DFT results

Within r²SCAN+rVV10, PbSn3Te4 [Pm-3m] is found to have a shear modulus of 29 GPa and a modulus of elasticity of 72 GPa.